First-principles data

Task: estimate the r2SCAN meta-GGA result for S_Ru at the Σ5 (310)[001] STGB of CsCl-type RuAl (most stable site, solute coverage of 1 atom per 0.84 nm²).
Answer: distance between the sulfur solute and its closest ruthenium neighbor 2.28 Å, distance between the sulfur solute and its closest aluminum neighbor 2.30 Å, Q_Bader(S solute) -1.03 e and Voronoi volume of the S solute 14.2 Å3